Simulation summary

Formula	Space group	System	Theory	Remark	Surface energy σ [J m-2]
(100)-oriented ScIr<sub>2</sub>In surface	Fm-3m	-	DFT (r2SCAN)	-	2.2
Co2FeSi	Fm-3m	(210) surface	DFT (r2SCAN)	-	2.7
Li2O	P42/mnm	(110) surface	DFT (r2SCAN)	-	0.8
(20-25)-oriented WRe<sub>2</sub>C<sub>2</sub> surface	P6<sub>3</sub>/mmc	-	DFT (r2SCAN)	-	3.9
trifluorosulfonium tetrafluoroborate ((SF<sub>3</sub>)(BF<sub>4</sub>))	R3	(11-20) facet	r2SCAN+rVV10	-	0.1
Ba2WO5	Cmc21	(110) surface	DFT (r2SCAN)	-	0.5
HgInPb3Bi	P-6	(11-22) surface	DFT-LDA	-	0.5
Hg2TlBi2	I4/mmm	(101) surface	r2SCAN+rVV10	-	0.4
(100)-oriented Ta<sub>6</sub>PtAl surface	Pm-3	-	DFT (r2SCAN)	-	2.6
(012)-oriented TlBi surface	P2<sub>1</sub>/m	-	DFT (r2SCAN)	perhaps lowered by a distortion	0.2
ThIrSn	P-62m	(10-10) surface	DFT-LDA	-	1.6
(10-1)-oriented BaPbLa<sub>2</sub>Ga<sub>2</sub>O<sub>8</sub> surface	P2<sub>1</sub>	-	DFT (r2SCAN)	-	0.9
(2-1-13)-oriented TlCu<sub>3</sub>In<sub>7</sub>Te<sub>12</sub>I surface	R3	-	r2SCAN+rVV10	may be polar	0.5
vanadium(IV) sulfide (VS<sub>2</sub>)	I-4m2	(110) facet	DFT (r2SCAN)	-	0.2
HoRuAsO	P4/nmm	(102) surface	DFT (r2SCAN)	-	1.3
Sr21La6O26	I4/mmm	(103) surface	DFT (r2SCAN)	-	0.6
(0001)-oriented PtTe<sub>5</sub> surface	P-3m1	-	r2SCAN+D4	-	0.2
(101)-oriented ZrCu<sub>6</sub>Ga<sub>6</sub> surface	Immm	-	DFT (r2SCAN)	-	1.4
(10-11)-oriented rhombohedral stannous telluride surface	-	-	r2SCAN+rVV10	-	0.4
Ag3InGa2Se6	I-4	(106) surface	r2SCAN+rVV10	-	0.5
(BF3)(PF3)	P1	(201) surface	r2SCAN+rVV10	-	0.1
SnGe2O6	P-31m	(20-21) surface	DFT (r2SCAN)	-	1.6
NaNbSb2O6	Pa-3	(100) surface	r2SCAN+U	-	0.7
(110)-oriented Mg<sub>2</sub>InGa<sub>4</sub> surface	I4/mmm	-	DFT (r2SCAN)	-	0.9